DFT results

hybrid DFT (HSE06) gives Mg12CSe11 (Cc) (mid pair) (remark: doubtful: it includes the strain energy of another functional's geometry) an interaction energy of the pair (negative for attraction) of -1.196 eV.
CHGNet 0.3.0 (machine-learned potential) gives Mg4Al2Ta2SeN7 (Cc) (mid pair) an interaction energy of the pair (negative for attraction) of -0.270 eV.
optB86b-vdW predicts that Ca2Au4SO7 (P1) (middle pair) (remark: doubtful: it includes the strain energy of another functional's geometry) has an interaction energy of the pair (negative for attraction) of -0.047 eV.
HSE03 gives V4SO7 (Imm2) (near pair) (remark: doubtful: it includes the strain energy of another functional's geometry) an interaction energy of the pair (negative for attraction) of 0.948 eV.
hybrid DFT (HSE06) predicts that Sn6GaGe8C3 (P1) (mid pair) (remark: doubtful: it includes the strain energy of another functional's geometry) has an interaction energy of the pair (negative for attraction) of -0.045 eV.
MACE-MPA-0 (machine-learned potential) predicts that Nb3Mo9S6As2Se16 (Cm) (well-separated dopants) (remark: doubtful: it includes the strain energy of another functional's geometry) has an interaction energy of the pair (negative for attraction) of 0.077 eV.
r2SCAN+SOC gives TaNb7C4 (Cm) (close pair) (remark: doubtful: it includes the strain energy of another functional's geometry) an interaction energy of the pair (negative for attraction) of -0.078 eV.
PET-OMAD-S (machine-learned potential) predicts that Zr6N7Br (R3) (middle pair) (remark: doubtful: the cells may differ in a second way, such as a distortion that only some of them made, so their differences needn't come from the stated change) has an interaction energy of the pair (negative for attraction) of -1.563 eV.
hybrid DFT (HSE06) gives Zr2AlFe7Au2 (Cmm2) (near pair) (remark: doubtful: it includes the strain energy of another functional's geometry) an interaction energy of the pair (negative for attraction) of 0.184 eV.
PET-OMat-S (machine-learned potential) gives Mg6W3O14N (Cm) (mid pair) an interaction energy of the pair (negative for attraction) of -0.388 eV.
r2SCAN-L predicts that Pd7SeTe8 (P3m1) (near pair) (remark: doubtful: it includes the strain energy of another functional's geometry) has an interaction energy of the pair (negative for attraction) of -0.186 eV.
r2SCAN+rVV10 gives Rb5SrK2Zn4Ge4 (P1) (mid pair) (remark: doubtful: the reference from which the result counts may be unsound) an interaction energy of the pair (negative for attraction) of -0.281 eV.
hybrid DFT (HSE06) gives Cd2Al7GeAs8S2 (Pm) (near pair) (remark: doubtful: it includes the strain energy of another functional's geometry) an interaction energy of the pair (negative for attraction) of -0.001 eV.
PET-OMat-S+D3(BJ) (machine-learned potential) predicts that Hg3Zn12S3As2Se10 (Cm) (well-separated dopants) has an interaction energy of the pair (negative for attraction) of -0.285 eV.
GFN1-xTB (tight binding) predicts that Ge6Si9Sb (P1) (near pair) (remark: doubtful: the reference from which the result counts may be unsound) has an interaction energy of the pair (negative for attraction) of 0.435 eV.
mBEEF predicts that Al27Cu2Ni16 (R3m) (well-separated dopants) (remark: doubtful: it includes the strain energy of another functional's geometry) has an interaction energy of the pair (negative for attraction) of -0.005 eV.